[DFT-PBEsol] trigonal Pt4PdCu7 (No. 164): DOS within ~0.4 eV of EF = 0.430 states/eV per atom
[rVV10] 1T-zirconium ditelluride, iron-on-zirconium substitution, site fraction 1/9: DOS within ~0.4 eV of EF = 0.449 states/eV per atom, spin polarization near the Fermi level = -9.82 %, net μ_spin per cell = 2.04 μ_B, largest atomic spin magnetic moment = 2.081 μ_B
[BLYP] Heusler ZrAu2In: DOS within ~0.4 eV of EF = 0.386 states/eV per atom
[DFT-PBEsol] hexagonal Nb4C2SiSn (No. 187), neutral silicon on the tin site, supercell of 32 atoms: DOS within ~0.4 eV of EF = 0.470 states/eV per atom
[DFT (r2SCAN)] monoclinic Ti4GaGe7 (No. 5), aluminum-on-germanium substitution (site 1 of 5), site fraction 1/28: DOS within ~0.4 eV of EF = 0.293 states/eV per atom
[DFT (r2SCAN)] tetragonal TiRh2Ge (No. 139): DOS within ~0.4 eV of EF = 0.454 states/eV per atom, shear modulus (VRH average) = 78.22 GPa, E_Hill = 210.0 GPa, Voigt-Reuss-Hill Poisson ratio ν_VRH = 0.342, longitudinal wave speed cL in a polycrystal = 5.823 km/s, polycrystalline shear wave velocity = 2.851 km/s
[DFT (r2SCAN)] hexagonal LaPd3In2 (No. 194): DOS within ~0.4 eV of EF = 0.494 states/eV per atom
[r²SCAN+rVV10+SOC] hexagonal HfZrSbAs (No. 186): DOS within ~0.4 eV of EF = 0.292 states/eV per atom
[rev-vdW-DF2] gamma-pentaniobium trisilicide, sodium-on-niobium substitution (8-fold site), site fraction 1/20: DOS within ~0.4 eV of EF = 0.697 states/eV per atom
[optB88-vdW] spinel NiRh2S4: DOS within ~0.4 eV of EF = 0.653 states/eV per atom
[r²SCAN+SOC] tetragonal BaNbNiAs2 (No. 119): DOS within ~0.4 eV of EF = 0.658 states/eV per atom
[sX-LDA] orthorhombic Ca4Al3Si (No. 25): DOS within ~0.4 eV of EF = 0.516 states/eV per atom
[HISS] monoclinic Co2Ni2GeSi3 (No. 6), neutral silicon on the germanium site, supercell of 32 atoms: DOS within ~0.4 eV of EF = 0.178 states/eV per atom
[hybrid DFT (HSE06)] monoclinic MgIrP (No. 14): DOS within ~0.4 eV of EF = 0.124 states/eV per atom
[HSE12] HfZr2Se3Te3 (P3m1), Bi substituting for Te (site 3 of 3), 1 in 12: DOS within ~0.4 eV of EF = 0.136 states/eV per atom
[DFT-PBEsol] La6CoTe2 (P31m), Sr substituting for La (13-fold site), 1 in 18: DOS within ~0.4 eV of EF = 1.033 states/eV per atom
[r²SCAN-L] tetragonal TiIr2Ga (No. 139), neutral iridium on the gallium site, supercell of 32 atoms: DOS within ~0.4 eV of EF = 0.336 states/eV per atom
[DFT (r2SCAN)] trigonal Mo2Zn9Al3 (No. 164), neutral zinc on the molybdenum site, supercell of 42 atoms (remark: doubtful: the average over energy may be far from the value at the Fermi level itself, and can even change the other way): DOS within ~0.4 eV of EF = 0.245 states/eV per atom
[hybrid DFT (HSE06)] tetragonal TaPd6Zn (No. 123), neutral carbon at an interstitial site, supercell of 32 atoms: DOS within ~0.4 eV of EF = 0.164 states/eV per atom
[DFT (LDA)] triclinic Sc4Hf3Zr3Co4 (No. 2): DOS within ~0.4 eV of EF = 1.165 states/eV per atom
[vdW-DF3-opt1] tetragonal Au4Cu (No. 139), neutral gold-site vacancy (next to 8 Au and 4 Cu), supercell of 25 atoms: DOS within ~0.4 eV of EF = 0.278 states/eV per atom
[BEEF-vdW] Sc8Bi3AsTe4 (R-3m), S substituting for Te (site 1 of 2), 1 in 8: DOS within ~0.4 eV of EF = 0.580 states/eV per atom
[MS0] monoclinic HfTa4Nb2C7 (No. 12), neutral nitrogen at an interstitial site, supercell of 28 atoms: DOS within ~0.4 eV of EF = 0.277 states/eV per atom
[rVV10] Mo2V2Se7Te (Cm), Cr substituting for V (next to 4 Se and 2 Te), 1 in 4: DOS within ~0.4 eV of EF = 0.318 states/eV per atom, spin polarization near the Fermi level = -33.38 %, net μ_spin per cell = 2.761 μ_B, largest atomic spin magnetic moment = 1.605 μ_B